Formula & Case & Functional & Remark & Result \\
\hline
the aqueous equilibrium [BF2(OH)(H2O)] ⇌ [BF2(OH)2]⁻ + H⁺ & - & ωB97M-V/C-PCM//B3LYP-D4 with no outer waters and a literature proton hydration energy & the same calculation in ωB97M-V/SMD missed its lab check & pKa (25 °C) -2.2 \\
the aqueous equilibrium [Mo(OH)3(H2O)3]⁺ ⇌ [Mo(OH)4(H2O)2] + H⁺ & - & ωB97M-V/SMD//B3LYP-D4 with no outer waters and a literature proton hydration energy & this method missed its lab check; the method's mean absolute error on like measurements is 4.1 log units & pKa (25 °C) 1.8; standard Gibbs energy of reaction (Δ_rG°) at 25 °C 10.2 kJ/mol \\
deprotonation of aqueous C6H8NO6⁻ to give C6H7NO6²⁻ and H⁺ & ligand, in any protonation state: nitrilotriacetate & LC-ωPBE-D3(BJ)/SMD//B3LYP-D4 with no outer waters and a literature proton hydration energy & the same calculation in ωB97M-V/SMD missed its lab check; the method's mean absolute error on like measurements is 3.8 log units & pKa (25 °C) 5.3 \\
the aqueous equilibrium [Si(H3SiO4)(OH)3] ⇌ [Si(H2SiO4)(OH)3]⁻ + H⁺ & ligand, in any protonation state: silicate & ωB97M-V/SMD//B3LYP-D4 with 12 explicit outer waters plus a DLPNO-CCSD(T) correction found without them & the same calculation in ωB97M-V/SMD missed its lab check; the method's mean absolute error on like measurements is 1.9 log units; a structure keeps a stray imaginary mode & pKa (25 °C) 8.4 \\
acid dissociation [Ru(C3H4N2)(H2O)5]²⁺ ⇌ [Ru(C3H4N2)(OH)(H2O)4]⁺ + H⁺ in water & ligand, in any protonation state: imidazole & ωB97M-V/SMD//B3LYP-D4 with 12 explicit outer waters & this method missed its lab check; the method's mean absolute error on like measurements is 1.6 log units & pKa (25 °C) 8.3; standard Gibbs energy of reaction (Δ_rG°) at 25 °C 47.2 kJ/mol \\
the aqueous equilibrium C10H9N2⁺ ⇌ C10H8N2 + H⁺ & ligand, in any protonation state: 2,2′-bipyridine & ωB97M-V/C-PCM//B3LYP-D4 with no outer waters and a literature proton hydration energy & the same calculation in ωB97M-V/SMD missed its lab check & pKa (25 °C) 3.5 \\
reaction [RuF2(H2O)4]⁺(aq) ⇌ [RuF2(OH)(H2O)3](aq) + H⁺(aq) & - & r2SCAN-D4/SMD//B3LYP-D4 with 12 explicit outer waters & the same calculation in ωB97M-V/SMD missed its lab check; the method's mean absolute error on like measurements is 2.6 log units & pKa (25 °C) 2.3 \\
the aqueous equilibrium [Cr(NH3)3(H2O)3]³⁺ ⇌ [Cr(NH3)3(OH)(H2O)2]²⁺ + H⁺ & - & r2SCAN-D4/SMD//B3LYP-D4 with 12 explicit outer waters & the same calculation in ωB97M-V/SMD missed its lab check; the method's mean absolute error on like measurements is 2.6 log units & pKa (25 °C) 0.1 \\
the aqueous equilibrium [Sc(OH)2(H2O)4]⁺ ⇌ [Sc(OH)3(H2O)3] + H⁺ & - & ωB97M-V/SMD//B3LYP-D4 with no outer waters and a literature proton hydration energy & this method missed its lab check; the method's mean absolute error on like measurements is 4.1 log units; a structure keeps a stray imaginary mode & pKa (25 °C) 6.3; standard Gibbs energy of reaction (Δ_rG°) at 25 °C 36.0 kJ/mol \\
acid dissociation [Sn(NH3)2(H2O)2]²⁺ ⇌ [Sn(NH3)2(OH)(H2O)]⁺ + H⁺ in water & - & ωB97M-V/SMD//B3LYP-D4 with 12 explicit outer waters & this method missed its lab check; the method's mean absolute error on like measurements is 1.6 log units & pKa (25 °C) 3.6; standard Gibbs energy of reaction (Δ_rG°) at 25 °C 20.5 kJ/mol \\
aqueous-phase deprotonation step [MoO2(H2PO4)(OH)(H2O)2] → [MoO2(HPO4)(OH)(H2O)2]⁻ + H⁺ & ligand, in any protonation state: phosphate & PBE0-D3(BJ)/SMD//B3LYP-D4 with no outer waters and a literature proton hydration energy & the same calculation in ωB97M-V/SMD missed its lab check; the method's mean absolute error on like measurements is 4.1 log units & pKa (25 °C) -0.2 \\
reaction [Cr(OH)2(H2O)4]⁺(aq) ⇌ [Cr(OH)3(H2O)3](aq) + H⁺(aq) & - & r2SCAN-D4/SMD//B3LYP-D4 with 12 explicit outer waters & the same calculation in ωB97M-V/SMD missed its lab check; the method's mean absolute error on like measurements is 2.6 log units & pKa (25 °C) 4.0 \\
acid dissociation [Ru(NH3)2(H2O)4]²⁺ ⇌ [Ru(NH3)2(OH)(H2O)3]⁺ + H⁺ in water & - & r2SCAN-D4/SMD//B3LYP-D4 with 12 explicit outer waters & the same calculation in ωB97M-V/SMD missed its lab check; the method's mean absolute error on like measurements is 2.6 log units & pKa (25 °C) 7.8 \\
reaction [Ru(C2O4)(H2O)4]⁺(aq) ⇌ [Ru(C2O4)(OH)(H2O)3](aq) + H⁺(aq) & ligand, in any protonation state: oxalate & r2SCAN-D4/SMD//B3LYP-D4 with no outer waters and a literature proton hydration energy & the same calculation in ωB97M-V/SMD missed its lab check; the method's mean absolute error on like measurements is 4.0 log units & pKa (25 °C) -1.4 \\
reaction [PbCl(H2O)3]⁺(aq) ⇌ [PbCl(OH)(H2O)2](aq) + H⁺(aq) & - & ωB97M-V/SMD//B3LYP-D4 with no outer waters and a literature proton hydration energy & this method missed its lab check; the method's mean absolute error on like measurements is 4.1 log units & pKa (25 °C) 6.9; standard Gibbs energy of reaction (Δ_rG°) at 25 °C 39.4 kJ/mol \\
aqueous-phase deprotonation step [PtCl2(OH)2(H2O)2] → [PtCl2(OH)3(H2O)]⁻ + H⁺ & - & ωB97M-V/SMD//B3LYP-D4 with 12 explicit outer waters plus a DLPNO-CCSD(T) correction found without them & the same calculation in ωB97M-V/SMD missed its lab check; the method's mean absolute error on like measurements is 1.9 log units & pKa (25 °C) 2.1 \\